First-principles data

When a sheet of Cr<sub>3</sub>TiTe<sub>8</sub> (#166) (layer number N = 1) is calculated with rev-vdW-DF2, the magnetization M is 0.63 μB/atom.
We ran HSE on the (001) Co<sub>6</sub>Fe<sub>5</sub>Si surface (#71) (5.9 Å thick layer) and found that its magnetization M is 2.17 μB/atom.
When the (100) CFTS surface (#121) (10.8 Å thick layer) is calculated with DFT-LDA (remark: not the ground state), the magnetization M is 0.43 μB/atom.
We ran DFT-LDA on the (110) RhCr surface (#123) (9.2 Å thick layer) (remark: doubtful) and found that its magnetization M is 0.60 μB/atom.
We ran PBEsol+U on BaCoTe₂O₈ (C2/m) and found that its magnetization M is 0.25 μB/atom.
When the (100) surface of Tb2Ni2Sn (P4/mbm) (7.2 Å film) is calculated with PBEsol+SOC, the magnetization M is 2.38 μB/atom.
When Cu<sub>2</sub>Ag<sub>8</sub>Mn (#12) is calculated with r²SCAN, the magnetization M is 0.40 μB/atom.
We ran GGA-PBEsol on the (11-20) PtGdP surface (#187) (8.2 Å thick layer) and found that its magnetization M is 2.34 μB/atom.
When iron(II) fluoride (#12) is calculated with r²SCAN (remark: not the ground state), the magnetization M is 1.33 μB/atom. Experiment gives FeF2 (amorphous) a saturation moment per atom of 1.3 μB (film, approximate; saturated at high field, below 21 K, magnetization).
When the (001) Ni<sub>6</sub>Pt<sub>5</sub>Co surface (#71) (16.8 Å thick layer) is calculated with r²SCAN, the magnetization M is 0.76 μB/atom.
When Au<sub>2</sub>Ni<sub>4</sub>Mn<sub>2</sub>N (#139) is calculated with GGA-PBEsol (remark: not the ground state), the magnetization M is 0.91 μB/atom.
We ran GGA-PBEsol on the (110) AuPt<sub>2</sub>Fe surface (#123) (5.9 Å thick layer) and found that its magnetization M is 0.99 μB/atom.